Calculated properties

At the r²SCAN with HSE06 band edges level, a zirconium self-interstitial (Zrᵢ) in barium zirconium oxide (Ba₄Zr₃O₁₀) (space group I4/mmm) (defect formation energy minimized over growth conditions) shows a defect formation enthalpy with the Fermi energy at midgap of -1.09 eV. According to r²SCAN+rVV10, (O₂)FeF₆ (space group P-1) has a hole effective mass at 11 degrees from the crystallographic c direction of 8.3 m₀ and a mh* (12° from b) of 46 m₀. At the r²SCAN level, Ti₂MnIr₂AuAl₂ (space group P-4m2) shows an EFG asymmetry parameter η at the Au site of 0.00, an unsigned quadrupole coupling constant (QCC) of Au of 56.3 MHz and a frequency of the uppermost Au NQR line of 28.2 MHz. According to r²SCAN, the 197Au Mössbauer spectrum of YAu4 (space group I4/m) has a nuclear quadrupole splitting of Au of -0.91 mm/s, a main component Vzz of the EFG tensor at Au of -8.18 ×10²¹ V/m² and an EFG asymmetry parameter η at the Au site of 0.53. According to HSE06 + spin-orbit coupling, holes in ZrGeTe (space group P4/nmm) has a Seebeck coefficient at 600 K and a carrier concentration of 1e+18 cm⁻³ of 0 uV/K, a Seebeck coefficient at 600 K and a carrier concentration of 1e+19 cm⁻³ of 0 uV/K, a Seebeck coefficient at 600 K and a carrier concentration of 1e+20 cm⁻³ of 0 uV/K and a Seebeck coefficient at 600 K and a carrier concentration of 1e+21 cm⁻³ of -2 uV/K. At the r²SCAN + spin-orbit coupling level, intermetallic Sc₃TiCo₈ (space group R3m) shows a Ti orbital moment for magnetization along the c axis of -0.033 μB and an orbital magnetic moment of titanium with spins along the a axis of -0.033 μB. According to r²SCAN with HSE06 band edges, a lanthanum-on-barium substitution (La(Ba)) in BaZn₂(AsO₄)₂ (space group P2₁/c) (defect formation energy minimized over growth conditions) has a defect formation enthalpy with the Fermi energy at midgap of 0.44 eV. At the PBE0 level, a vacancy–hydrogen defect pair (Va(Al)–Hᵢ) in rhombohedral LaAlO₃ (remark: the host may rearrange around v_Al–H_i(+1); the host may rearrange around v_Al–H_i(0); a level of v_Al–H_i may be missing) shows a charge-state transition level (+1/0) referenced to the VBM of 1.29 eV. At the r²SCAN with HSE06 band edges level, a tantalum-on-tungsten substitution (Ta(W)) in tungsten oxide (WO₃) (space group P-42₁m) (defect formation energy minimized over growth conditions) (remark: The perfect crystal gains by a distortion that a defect or a carrier set off in another calculation, so it is probably unstable at 0 K, and these numbers are for the undistorted form) shows a defect formation enthalpy with the Fermi energy at midgap of 1.14 eV. According to r²SCAN, ThCr2Si2-type LaIr₂Si₂ has a main component Vzz of the EFG tensor at Ir of -7.27 ×10²¹ V/m² and an EFG asymmetry parameter η at the Ir site of 0.00. At the r²SCAN, corrected for spin-orbit coupling level, Laves phase RbBi₂ shows an enthalpy of formation of -0.39 eV atom⁻¹. According to r²SCAN, intermetallic BaAuIn₂Sn (space group Imm2) has an unsigned quadrupole coupling constant (QCC) of Au of 56.0 MHz and a frequency of the uppermost Au NQR line of 31.9 MHz.